First-principles data

Compound, Case, Theory, Remark, "Log10 of the rate constant of crossing the barrier in s⁻¹ (from the adsorbed state, 300 °C)", "Log10 of the rate constant of crossing the barrier in s⁻¹ (from the adsorbed state, 400 °C)"
α-cristobalite SiO2(101) at a hydroxyl coverage of 4.9 nm⁻² (one OH per silanol Si), "reaction O-InEt2* + H2O → O-InEt(OH)* + C2H6 (co-reactant's ligand exchange; following O-H* + InEt3 → O-InEt2* + C2H6; the grafted In is bonded to one O and one OH of the surface), 1.63 nm² cell", transition-state theory on RPBE//r2SCAN+rVV10, r2SCAN+rVV10 missed its lab check on barriers, 3.2, 4.5